First-principles data

We ran r²SCAN on a Ga atom (bonded to 4 O at 1.84 to 1.92 Å) in amorphous InGaZnO4 of low density (5.24 g/cm³) (defect-free, quenched sample 6) (remark: such values missed their lab check; a learned potential made the glass) and found that its C_Q(⁷¹Ga) is 15.5 MHz and its quadrupole asymmetry parameter η is 0.39.
We ran HSE06 on r²SCAN geometries on a Ga atom (bonded to 5 O; to 6 O without the defect; 2.14 Å from the defect) at an O vacancy (charge +2; the missing O was bonded to 3 Ga; nearest metals Ga at 2.1 Å, Ga at 2.1 Å, Ga at 2.3 Å, Ga at 2.7 Å and Ga at 3.1 Å) in a-Ga2O3 (remark: such values missed their lab check; a learned potential made the glass) and found that its C_Q(⁷¹Ga) is -17.4 MHz.